Simulation summary

## Al₀.₇₅Sc₀.₂₅N in the NaCl (B1) structure containing 2.08% lutetium on the metal sites, stress-free, one quasi-random Al35Sc12LuN48 cell
r2SCAN meta-GGA results
remark: the same calculation in r2SCAN+rVV10 missed its lab check
energy difference from the wurtzite phase, E − E_wurtzite: 204.8 meV per formula unit

## zinc blende phase of Ga₀.₇₅Sc₀.₂₅N with 2.08% of the cations and 2.08% of the N atoms removed to form compensating vacancies, stress-free, one quasi-random Ga35Sc12N47 cell
GGA-PBEsol results
remark: not checked against measurements
energy difference from the wurtzite phase, E − E_wurtzite: 60.6 meV per formula unit

## Al₀.₇₅Sc₀.₂₅N in the NaCl (B1) structure containing 8.33% gallium on the metal sites, stress-free, one quasi-random Al32Sc12Ga4N48 cell
DFT-LDA results
remark: the same calculation in r2SCAN+rVV10 missed its lab check
energy difference from the wurtzite phase, E − E_wurtzite: 104.4 meV per formula unit

## layered hexagonal GaN with Hf donors on 6.25% of the cation sublattice and compensating metal-site vacancies on 2.08% of it, flat layers imposed, stress-free, one quasi-random Ga44Hf3N48 cell
GGA-PBEsol results
remark: not checked against measurements
energy difference from the wurtzite phase, E − E_wurtzite: 361.9 meV per formula unit

## zinc blende GaN with Sc on 50% of the cation sites, stress-free, one quasi-random Ga24Sc24N48 cell
r2SCAN meta-GGA results
remark: not checked against measurements
energy difference from the wurtzite phase, E − E_wurtzite: 57.9 meV per formula unit

## sphalerite-type ZnO with Be occupying 4.17% of the cation sublattice, stress-free, one quasi-random Zn46Be2O48 cell
GGA-PBEsol results
remark: not checked against measurements
energy difference from the wurtzite phase, E − E_wurtzite: 12.3 meV per formula unit

## AlN in the NaCl (B1) structure containing 12.5% scandium on the metal sites, stress-free, one quasi-random Al42Sc6N48 cell
r2SCAN+rVV10 results
remark: this method missed its lab check
energy difference from the wurtzite phase, E − E_wurtzite: 228.1 meV per formula unit

## rock salt AlN with In on 8.33% of the cation sites, stress-free, one quasi-random Al44In4N48 cell
r2SCAN+rVV10 results
remark: this method missed its lab check
energy difference from the wurtzite phase, E − E_wurtzite: 396.5 meV per formula unit

## sphalerite-type AlN with Nd occupying 25% of the cation sublattice, stress-free, one quasi-random Al36Nd12N48 cell
DFT-LDA results
remark: not checked against measurements
energy difference from the wurtzite phase, E − E_wurtzite: 100.0 meV per formula unit

## NaCl-type Al₀.₈₃Sc₀.₁₇N with O substituting 6.25% of the anions, charge-balanced by vacancies on 2.08% of the cation sites, stress-free, one quasi-random Al39Sc8N45O3 cell
r2SCAN meta-GGA results
remark: the same calculation in r2SCAN+rVV10 missed its lab check
energy difference from the wurtzite phase, E − E_wurtzite: 229.5 meV per formula unit

## Si-doped rocksalt AlN with Si on 6.25% of cation sites and charge-compensating cation vacancies on 2.08%, stress-free, one quasi-random Al44Si3N48 cell
r2SCAN meta-GGA results
remark: the same calculation in r2SCAN+rVV10 missed its lab check
energy difference from the wurtzite phase, E − E_wurtzite: 342.8 meV per formula unit

## (Zn, V) co-doped layered hexagonal AlN with 4.17% Zn and 2.08% V on the cation sites, layers held flat, stress-free, one quasi-random Al45Zn2VN48 cell
GGA-PBEsol results
remark: not checked against measurements
energy difference from the wurtzite phase, E − E_wurtzite: 176.6 meV per formula unit

## rs-Al₀.₆₇Sc₀.₃₃N doped with 12.5 cat.% Zn and compensated by V_N on 4.17% of the N sites, stress-free, one quasi-random Al26Sc16Zn6N46 cell
r2SCAN meta-GGA results
remark: the same calculation in r2SCAN+rVV10 missed its lab check
energy difference from the wurtzite phase, E − E_wurtzite: 116.8 meV per formula unit

## (Be, Hf) co-doped layered hexagonal AlN with 4.17% Be and 4.17% Hf on the cation sites, layers held flat, stress-free, one quasi-random Al44Be2Hf2N48 cell
GGA-PBEsol results
remark: not checked against measurements
energy difference from the wurtzite phase, E − E_wurtzite: 166.4 meV per formula unit

## zinc blende Al0.67Sc0.33N with Gd on 4.17% of the cation sites, stress-free, one quasi-random Al30Sc16Gd2N48 cell
r2SCAN+rVV10 results
remark: not checked against measurements
energy difference from the wurtzite phase, E − E_wurtzite: 122.2 meV per formula unit

## (Mg, O)-codoped zb-Al₀.₆₇Sc₀.₃₃N (Mg on 8.33% of cation sites, O on 8.33% of anion sites), stress-free, one quasi-random Al28Sc16Mg4N44O4 cell
HSE06 on r2SCAN+rVV10 geometries results
remark: not checked against measurements
energy difference from the wurtzite phase, E − E_wurtzite: 121.7 meV per formula unit

## sphalerite-type Ga₀.₇₅Sc₀.₂₅N with Al occupying 16.7% of the cation sublattice, stress-free, one quasi-random Ga28Sc12Al8N48 cell
r2SCAN+rVV10 results
remark: not checked against measurements
energy difference from the wurtzite phase, E − E_wurtzite: 55.0 meV per formula unit

## sphalerite-type Ga₀.₇₅Sc₀.₂₅N with B occupying 12.5% of the cation sublattice, stress-free, one quasi-random Ga30Sc12B6N48 cell
DFT-LDA results
remark: not checked against measurements
energy difference from the wurtzite phase, E − E_wurtzite: 32.8 meV per formula unit

## layered hexagonal (held flat) GaN with Zn on 8.33% of the cation sites and Zr on 8.33% of the cation sites, stress-free, one quasi-random Ga40Zn4Zr4N48 cell
HSE06 on r2SCAN+rVV10 geometries results
remark: not checked against measurements
energy difference from the wurtzite phase, E − E_wurtzite: 361.2 meV per formula unit

## layered hexagonal (held flat) Al0.75Sc0.25N with Y on 4.17% of the cation sites, stress-free, one quasi-random Al34Sc12Y2N48 cell
GGA-PBEsol results
remark: not checked against measurements
energy difference from the wurtzite phase, E − E_wurtzite: 89.7 meV per formula unit

## sphalerite-type AlN with B occupying 25% of the cation sublattice, stress-free, one quasi-random Al36B12N48 cell
r2SCAN meta-GGA results
remark: not checked against measurements
energy difference from the wurtzite phase, E − E_wurtzite: 21.3 meV per formula unit

## zb-AlN with 12.5% of the cations replaced by Be and 4.17% of the N sites left vacant for charge compensation, stress-free, one quasi-random Al42Be6N46 cell
DFT-LDA results
remark: not checked against measurements
energy difference from the wurtzite phase, E − E_wurtzite: 80.1 meV per formula unit

## sphalerite-type Al₀.₆₇Sc₀.₃₃N with B occupying 12.5% of the cation sublattice, stress-free, one quasi-random Al26Sc16B6N48 cell
HSE06 on r2SCAN+rVV10 geometries results
remark: not checked against measurements
energy difference from the wurtzite phase, E − E_wurtzite: 152.6 meV per formula unit

## zinc blende AlN with Nd on 16.7% of the cation sites, stress-free, one quasi-random Al40Nd8N48 cell
DFT-LDA results
remark: not checked against measurements
energy difference from the wurtzite phase, E − E_wurtzite: 62.9 meV per formula unit